Simulation summary

Formula	Method	Ideal work of separation (W_sep) [J m⁻²]	Minimum distance across the interface d_min [Å]	Dipole-induced potential shift at the interface [eV]
Fd-3m ZnAl2S4(110) on Pm-3m BaSnO3(110)	r2SCAN+rVV10	1.24	1.72	0.899